DFT results

| Formula | Space group | Theory | Principal EFG component Vzz at the K site [×10²¹ V/m²] | Asymmetry parameter of the electric field gradient at K | K quadrupolar coupling magnitude [MHz] | Position of the highest-frequency peak in the potassium NQR spectrum [MHz] | Principal EFG component Vzz at the Pa site [×10²¹ V/m²] | Principal EFG component Vzz at the Nb site [×10²¹ V/m²] |
|---|---|---|---|---|---|---|---|---|
| potassium protactinium niobium oxide K4PaNb3O12 | Im-3m, cubic | r²SCAN | 1.39 | 0.00 | 2.02 | 1.01 | 0.00 | -9.61 |